Calculated properties

Calculations on β-ZrNI with r²SCAN+rVV10 yield a shear modulus G of 26 GPa and an elastic modulus (E) of 68 GPa.

Calculations on trigonal Ge<sub>4</sub>Sb<sub>2</sub>Te<sub>7</sub> with r²SCAN+rVV10 yield a shear modulus G of 29 GPa and an elastic modulus (E) of 70 GPa.